Simulation summary

With r2SCAN+U shifted to the HSE06 gap, we obtain for KNiFeF6 (P312) an ordinary refractive index at 589 nm of 1.48 and a n (E ∥ c, λ = 589 nm) of 1.45. Calculations on SrBiCuOSe2 (P21/m) with r2SCAN shifted to the HSE06 gap with spin–orbit coupling yield a refractive index (589 nm, 42° from c) of 2.66, a real part of the refractive index for E ∥ b at 589 nm of 3.60 and a refractive index at 589 nm in a direction 18° from the a axis of 4.30. With r2SCAN shifted to the HSE06 gap, we obtain for gadolinium iodate (P21/c) a real part of the refractive index for E ∥ b at 589 nm of 2.02, a refractive index (589 nm, 7° from c) of 2.06 and a n (λ = 589 nm, E nearly ⊥ bc) of 2.13. With r2SCAN shifted to the HSE06 gap, we obtain for NaInF4 (P31) an ordinary refractive index at 589 nm of 1.47 and a n (E ∥ c, λ = 589 nm) of 1.45. With r2SCAN+rVV10 shifted to the HSE06 gap, we obtain for Ba4AsH5 (C2/m) a refractive index (589 nm, 28° from c) of 2.49, a real part of the refractive index for E ∥ b at 589 nm of 2.61 and a refractive index at 589 nm in a direction 42° from the a axis of 2.66. Calculations on SrPbSn2Br8 (P2/m) with r2SCAN+rVV10 shifted to the HSE06 gap yield a refractive index (589 nm, 42° from c) of 2.24, a real part of the refractive index for E ∥ b at 589 nm of 2.26 and a refractive index at 589 nm in a direction 42° from the a axis of 2.29. With r2SCAN shifted to the HSE06 gap, we obtain for Tl2Pd3PtS6 (P-3m1) an ordinary refractive index at 589 nm of 4.76 and a n (E ∥ c, λ = 589 nm) of 4.56. Calculations on Ba3Hf2MoO9 (C2/m) with r2SCAN+U shifted to the HSE06 gap yield a refractive index at 589 nm in a direction 43° from the a axis of 2.22, a refractive index (589 nm, 44° from c) of 2.27 and a n (λ = 589 nm, E at 4° to b) of 2.27. With r2SCAN shifted to the HSE06 gap, we obtain for Ba2CaCuGa2F14 (C2/c) a refractive index at 589 nm in a direction 25° from the a axis of 1.47, a real part of the refractive index for E ∥ b at 589 nm of 1.47 and a refractive index (589 nm, 27° from c) of 1.48. Calculations on RbKTeO3 (P321) with r2SCAN shifted to the HSE06 gap yield an ordinary refractive index at 589 nm of 1.78 and a n (E ∥ c, λ = 589 nm) of 1.68. Calculations on C7H7N3OS (P-1) with r2SCAN+rVV10 shifted to the HSE06 gap yield a n (λ = 589 nm, E at 22° to b) of 1.55, a RI at 589 nm (close to the ab-plane normal) of 2.01 and a refractive index at 589 nm in a direction 26° from the a axis of 2.12. With r2SCAN shifted to the HSE06 gap, we obtain for Ca3Al2P4 (C2/c) a refractive index (589 nm, 39° from c) of 2.97, a refractive index at 589 nm in a direction 38° from the a axis of 3.10 and a real part of the refractive index for E ∥ b at 589 nm of 3.15. With r2SCAN+rVV10 shifted to the HSE06 gap, we obtain for CsNa2BS3 (Pmmn) a refractive index na at 589 nm of 2.03, a real part of the refractive index for E ∥ b at 589 nm of 1.83 and a n (E ∥ c, λ = 589 nm) of 2.05. Experimentally, CdI2 (phase not stated) has a refractive index of 2.7 (at 600 nm). Calculations on cadmium iodide (P-3m1) with r2SCAN+rVV10 shifted to the HSE06 gap yield an ordinary refractive index at 589 nm of 2.35 and a n (E ∥ c, λ = 589 nm) of 2.32. With r2SCAN+rVV10 shifted to the HSE06 gap, we obtain for Rb2TeCl4F2 (C2/m) a refractive index at 589 nm in a direction 50° from the a axis of 1.71, a refractive index (589 nm, 39° from c) of 2.07 and a real part of the refractive index for E ∥ b at 589 nm of 2.13. With r2SCAN shifted to the HSE06 gap with spin–orbit coupling, we obtain for Sr2ZnBiP (P21/m) a real part of the refractive index for E ∥ b at 589 nm of 3.44, a refractive index (589 nm, 33° from c) of 3.38 and a refractive index at 589 nm in a direction 17° from the a axis of 3.94.